Calculated properties

Task: estimate the hybrid DFT (HSE06) result for La2S3 (R-3).
Answer: calculated VBM–CBM gap 3.58 eV
Experiment gives La2S3 (phase not stated) a band gap of 2.77 eV.